Computed values

Within r2SCAN+rVV10, rhombohedral Bi4La8AsTe3 in R-3m, no. 166 is found to have a Te 5s contribution to N(EF) in states per eV per Te atom of 0.004 and a Te 5p contribution to N(EF) in states per eV per Te atom of 0.059. Within DFT (r2SCAN), monoclinic RuCaN3 in P2/m, no. 10 is found to have a Ca 3d contribution to N(EF) in states per eV per Ca atom of 0.13, a Ru 4d contribution to N(EF) in states per eV per Ru atom of 1.08 and a N 2p contribution to N(EF) in states per eV per N atom of 0.21. orthorhombic TiCoCuS4 in Imma, no. 74 was studied in DFT (r2SCAN), where its Cu 3d contribution to N(EF) in states per eV per Cu atom equals 0.027, its Co 3d contribution to N(EF) in states per eV per Co atom equals 0.011, its Ti 3d contribution to N(EF) in states per eV per Ti atom equals 0.098 and its S 3p contribution to N(EF) in states per eV per S atom equals 0.022. Within DFT (r2SCAN), tetragonal AuPt3Sr2Sb4 in P-4m2, no. 115 is found to have a Sr 4d contribution to N(EF) in states per eV per Sr atom of 0.24, a Pt 5d contribution to N(EF) in states per eV per Pt atom of 0.26, an Au 5d contribution to N(EF) in states per eV per Au atom of 0.10, a Sb 5s contribution to N(EF) in states per eV per Sb atom of 0.053 and a Sb 5p contribution to N(EF) in states per eV per Sb atom of 0.38. Within DFT (r2SCAN), monoclinic In5S7 in C2/m, no. 12 is found to have an In 5s contribution to N(EF) in states per eV per In atom of 0.098, an In 5p contribution to N(EF) in states per eV per In atom of 0.026 and a S 3p contribution to N(EF) in states per eV per S atom of 0.053. CeNiGa6 in P4/mmm was studied in DFT (r2SCAN), where its Ce 5d contribution to N(EF) in states per eV per Ce atom equals 0.29, its Ce 4f contribution to N(EF) in states per eV per Ce atom equals 1.16, its Ni 3d contribution to N(EF) in states per eV per Ni atom equals 0.25, its Ga 4s contribution to N(EF) in states per eV per Ga atom equals 0.048 and its Ga 4p contribution to N(EF) in states per eV per Ga atom equals 0.17. monoclinic PrCe5N6 in C2/m, no. 12 was studied in DFT (r2SCAN), where its Ce 5d contribution to N(EF) in states per eV per Ce atom equals 0.28, its Ce 4f contribution to N(EF) in states per eV per Ce atom equals 1.70, its Pr 5d contribution to N(EF) in states per eV per Pr atom equals 0.38 and its N 2p contribution to N(EF) in states per eV per N atom equals 0.032. Within DFT (r2SCAN), tetragonal AuCu5Ge2 in I4/mmm, no. 139 is found to have a Cu 3d contribution to N(EF) in states per eV per Cu atom of 0.11, an Au 5d contribution to N(EF) in states per eV per Au atom of 0.11, a Ge 4s contribution to N(EF) in states per eV per Ge atom of 0.095 and a Ge 4p contribution to N(EF) in states per eV per Ge atom of 0.51. Mg4In7Sn in P-1 was studied in DFT (r2SCAN), where its In 5s contribution to N(EF) in states per eV per In atom equals 0.13, its In 5p contribution to N(EF) in states per eV per In atom equals 0.34, its Sn 5s contribution to N(EF) in states per eV per Sn atom equals 0.11 and its Sn 5p contribution to N(EF) in states per eV per Sn atom equals 0.39. Within r2SCAN+rVV10, monoclinic Nb3BaTe3 in P21/m, no. 11 is found to have a Ba 5d contribution to N(EF) in states per eV per Ba atom of 0.11, a Nb 4d contribution to N(EF) in states per eV per Nb atom of 0.58, a Te 5s contribution to N(EF) in states per eV per Te atom of 0.005 and a Te 5p contribution to N(EF) in states per eV per Te atom of 0.16. Within DFT (r2SCAN), La2NiRh in Fm-3m is found to have a La 5d contribution to N(EF) in states per eV per La atom of 0.49, a La 4f contribution to N(EF) in states per eV per La atom of 0.061, a Ni 3d contribution to N(EF) in states per eV per Ni atom of 0.36 and a Rh 4d contribution to N(EF) in states per eV per Rh atom of 0.25. Within DFT (r2SCAN), tetragonal TaTiSi2As2 in P4mm, no. 99 is found to have a Ti 3d contribution to N(EF) in states per eV per Ti atom of 0.61, a Ta 5d contribution to N(EF) in states per eV per Ta atom of 0.44, a Si 3p contribution to N(EF) in states per eV per Si atom of 0.099, an As 4s contribution to N(EF) in states per eV per As atom of 0.019 and an As 4p contribution to N(EF) in states per eV per As atom of 0.16.